Task: estimate the RPBE on r²SCAN geometries result for Au migration by the vacancy mechanism in OsAl (space group Pm-3m) (on Os's site, paired with a vacancy of Os) (remark: the same calculation in r2SCAN missed its lab check; an upper bound).
Answer: activation energy of diffusion at a fixed vacancy concentration 2.70 eV

Q: What does rev-vdW-DF2 give for atomic O adsorbed on Mo(321) precovered with 1.2 C6H6 per nm² (1.67 nm² cell) (remark: this method missed its lab check on clean surfaces; the clean surface's cell may differ in width)?
A: The change in adsorption energy from the clean surface (positive if weaker) is -0.15 eV.

Q: What does LAK on r²SCAN+rVV10 geometries give for 2H-MoSe2:C (P63/mmc, [C] = 6.7×10²⁰ cm⁻³, 2.08% of Se sites) (layered crystal in bulk form, neutral dopant superlattice, r2SCAN+rVV10 cell parameters of the undoped host, SOC excluded) (remark: not checked against measurements)?
A: The calculated mean energy of the impurity band in the gap (above the valence band edge) is 0.80 eV, the calculated bottom of the impurity band in the gap (above the valence band edge) is 0.77 eV, the calculated top of the impurity band in the gap (above the valence band edge) is 0.84 eV, the filling of the impurity band in the gap is 0.0 %, the share on C of the impurity band in the gap is 15 % and the share on C's neighbors of the impurity band in the gap is 11 %.

Task: estimate the DFT (PBEsol) result for the band of the O-H stretch of hydrogen-bonded OH bonded to Al and In (one mode per cell) at the reacting site before the step O-H* + O-AlCl2* → (O)2AlCl* + HCl (earlier: AlCl3 monomer binds at O-H and loses Cl as HCl) on amorphous InGaZnO4 with a surface OH density of 6.9 nm⁻² (1.2 nm² supercell) (remark: one small patch, and a learned potential made the glass; other bonds also changed, which the equation doesn't show).
Answer: mean length of the stretching bonds 1.031 Å

Task: estimate the DFT (r2SCAN) result for zinc blende GaN with Li on 2.08% of the cation sites and Hf on 4.17% of the cation sites (stress-free, one quasi-random Ga45Hf2LiN48 cell) (remark: not checked against measurements).
Answer: lattice constant a 4.520 Å

Task: estimate the r²SCAN+rVV10 result for a polar o-phase (Pca21) HfO2 (101) film with 8 layers of metal ions and vacuum on both sides (polar along c, F⁻ addition (positive face) paired with O-to-F exchange (negative face), 1 of each per cell, in-plane area 36 Å²) (remark: not checked against measurements; the bare film is only metastable).
Answer: energy change from the bare film (per pair of charges put on the faces, taking up HF and giving off H2O, negative if favorable) -4.518 eV and change in ionisation energy from the bare film (from the bulk band edge, mean of both faces) 0.60 eV

Task: estimate the rev-vdW-DF2 result for atomic N adsorbed on Ir(111) precovered with 2.9 CH2CHCH2 per nm² (1.03 nm² cell) (remark: this method missed its lab check on clean surfaces).
Answer: formation energy (against NH3(g) and H2(g)) 0.39 eV and change in adsorption energy from the clean surface (positive if weaker) -0.10 eV

Q: What does r²SCAN on HSE06 geometries give for the vacancy-strontium pair (VO–SrZr) in monoclinic ZrO2 (space group P2_1/c) (charge +1, spin 1/2, on the O site with 3 Zr at a mean 2.09 Å, about C1 symmetry, nucleus: Zr with 7 O at 2.02 to 2.38 Å, 2.34 Å from the atom with the most spin) (remark: this charge is never the stable one)?
A: The quadrupole coupling eQVzz/h of ⁹¹Zr is -35.2 MHz and the net spin on the atom (in its Voronoi cell) is -0.010 electrons.